DFT results

With r2SCAN, we obtain for rhombohedral ClMg2N (#166) a N quadrupolar coupling constant CQ (absolute value) of 0.476 MHz, a highest N NQR frequency of 0.357 MHz, a chlorine electric field gradient (Vzz) of 5.80 ×10²¹ V/m², an EFG asymmetry parameter η at the Cl site of 0.00, a Cl quadrupolar coupling constant CQ (absolute value) of 11.5 MHz and a highest Cl NQR frequency of 5.73 MHz.
With r2SCAN, we obtain for hexagonal GeHf2N (#194) a Ge quadrupolar coupling constant CQ (absolute value) of 74.3 MHz, a highest Ge NQR frequency of 12.4 MHz, a nitrogen electric field gradient (Vzz) of -0.18 ×10²¹ V/m², an EFG asymmetry parameter η at the N site of 0.00, a N quadrupolar coupling constant CQ (absolute value) of 0.090 MHz and a highest N NQR frequency of 0.068 MHz.
Calculations on ScHfZrRh (P4mm) with r2SCAN yield a Hf quadrupolar coupling constant CQ (absolute value) of 274 MHz, a highest Hf NQR frequency of 58.7 MHz, a zirconium electric field gradient (Vzz) of 4.09 ×10²¹ V/m², an EFG asymmetry parameter η at the Zr site of 0.00, a Zr quadrupolar coupling constant CQ (absolute value) of 17.4 MHz and a highest Zr NQR frequency of 5.22 MHz.
With r2SCAN, we obtain for tetragonal AuCuPtSc (#119) a Cu quadrupolar coupling constant CQ (absolute value) of 21.7 MHz and a highest Cu NQR frequency of 10.9 MHz.
With r2SCAN, we obtain for triclinic CrMn2Se4 (#2) a Cr quadrupolar coupling constant CQ (absolute value) of 3.50 MHz and a highest Cr NQR frequency of 1.95 MHz.
Calculations on rhombohedral Ca4NiO6 (#167) with r2SCAN+U yield an O quadrupolar coupling constant CQ (absolute value) of 7.51 MHz and a highest O NQR frequency of 2.24 MHz.
With r2SCAN, we obtain for TaCrB4 (P6/mmm) a Cr quadrupolar coupling constant CQ (absolute value) of 11.8 MHz, a highest Cr NQR frequency of 5.91 MHz, a boron electric field gradient (Vzz) of 0.36 ×10²¹ V/m², an EFG asymmetry parameter η at the B site of 0.00, a B quadrupolar coupling constant CQ (absolute value) of 0.356 MHz and a highest B NQR frequency of 0.178 MHz.
Calculations on monoclinic Ca2O6VZr (#14) with r2SCAN+U yield a Zr quadrupolar coupling constant CQ (absolute value) of 26.8 MHz, a highest Zr NQR frequency of 7.96 MHz, a vanadium electric field gradient (Vzz) of 7.55 ×10²¹ V/m², an EFG asymmetry parameter η at the V site of 0.10, a V quadrupolar coupling constant CQ (absolute value) of 9.50 MHz and a highest V NQR frequency of 2.03 MHz.
Calculations on HfTi2Se4 (C2/m) with r2SCAN yield a Ti quadrupolar coupling constant CQ (absolute value) of 13.8 MHz and a highest Ti NQR frequency of 2.69 MHz.
Calculations on LaMg2Al (Cmcm) with r2SCAN yield a Mg quadrupolar coupling constant CQ (absolute value) of 2.05 MHz, a highest Mg NQR frequency of 0.586 MHz, an aluminum electric field gradient (Vzz) of 1.40 ×10²¹ V/m², an EFG asymmetry parameter η at the Al site of 0.89, an Al quadrupolar coupling constant CQ (absolute value) of 4.95 MHz and a highest Al NQR frequency of 1.33 MHz.
With r2SCAN, we obtain for orthorhombic CuGdIr (#74) a Cu quadrupolar coupling constant CQ (absolute value) of 28.3 MHz and a highest Cu NQR frequency of 15.3 MHz.
With r2SCAN, we obtain for tetragonal CoHPtV2 (#123) a Co quadrupolar coupling constant CQ (absolute value) of 49.8 MHz, a highest Co NQR frequency of 10.6 MHz, a hydrogen electric field gradient (Vzz) of -0.50 ×10²¹ V/m², an EFG asymmetry parameter η at the H site of 0.07, a H quadrupolar coupling constant CQ (absolute value) of 0.034 MHz and a highest H NQR frequency of 0.026 MHz.